{"compound": "GaN(10-10), with one NH2 on each top Ga and one H on each top N, after replacing 2.0 NH2 per nm² by F", "system": "reaction NH2(surface) + 1/2 F2(g) → F(surface) + 1/2 N2(g) + H2(g), 0.99 nm² cell", "method": "RPBE//r2SCAN+rVV10", "remark": "not checked against measurements", "mean reaction energy (from zero up to this coverage) [eV]": -2.99}